Simulation summary

Cd2 Mg3 Sr1 [#191]; OFR2; enthalpy of formation: -0.18 eV per atom
Lu1 N3 W1 [#6]; PET-MAD-S 1.6 (machine-learned potential); volume: 14.6 Å^3/atom
A15 Fe [#223]; DFT (PBEsol); density of states within about 0.2 eV of the Fermi energy: 1.212 states/eV per atom; spin polarisation of the electronic states near the Fermi level: 55.96 %; maximum spin magnetic moment on a single atom: 2.131 μ_B [measured: Fe (γ (fcc)): ordered moment 0.7 μB (for Fe, precipitates in fcc copper, 1.5-4.6 K, neutron diffraction)]
Cu1 Ir2 Nb1 [#139]; DFT (PBEsol); density of states within about 0.2 eV of the Fermi energy: 0.589 states/eV per atom; mean Fermi speed: 5.004 10⁵ m/s; GH: 114.2 GPa; aggregate Young's modulus Y (VRH): 301.8 GPa; elastic stiffness coefficient c11: 378.4 GPa; elastic stiffness coefficient c12: 212.9 GPa